Calculated properties

When MgIn₂SnO₆ in R3 (temperature: 300, bands: hse06, carriers: electrons, doping: 19) is calculated with strained cells' levels (r2SCAN, without spin-orbit coupling), the electron DP constant is 5.8 eV.

When AlSi6As in P3m1 is calculated with Boltzmann transport at a constant relaxation time (r2SCAN's bands fitted to HSE06's, with spin-orbit coupling), the p-type Fermi surface complexity factor Nv*K* at 10²⁰ cm⁻³ and 300 K is 0.9.

We ran PBEsol, for the best-conducting or the mean polarisation on Sr₆NiIn₂ in P6̄2m (wavelength: 633, thickness: 10) and found that its lowest plasmon energy for the electric field along the most conductive direction or averaged over directions is 9.40 eV.

We ran r2SCAN, with independent particles on Ba₂YO₄ in I4/mmm and found that its imaginary part of the film's refractive index at 248 nm is 0.02 and its real part of the film's complex refractive index at 248 nm is 2.20.